Computed values

## sinoite (N2OSi2)
hybrid DFT (HSE06) results
calculated least direct gap: 6.57 eV